According to harmonic transition-state theory on r²SCAN+rVV10//rev-vdW-DF2, the reaction MoOI2* → MoOI* + I* on Mo(321) (remark: the same calculation in rev-vdW-DF2 missed its lab check on barriers) has a log10 of the backward rate constant in s⁻¹ (300 °C, per site at unit coverages) of 8.7.